Computed values

With DFT-r2SCAN, we obtain for Sn₆Ni₃CoY (Cm, No. 8) (-2% (001) biaxial strain) a density of states within about 0.4 eV of the Fermi level of 0.524 states/eV per atom, an energy relative to the unstrained cell of 4.517 meV/atom and a mean in-plane stress, positive in tension of -1.883 GPa.

With GLLB-SC, we obtain for GaInP₂ (P3m1, No. 156) (+0.75% (0001) biaxial strain) a theoretical band gap of 1.27 eV. Measurements on unstrained Ga0.5In0.5P (alloy, F-43m) find a band gap of 1.92 eV (298 K, totally disordered alloy, near 1:1 Ga:In).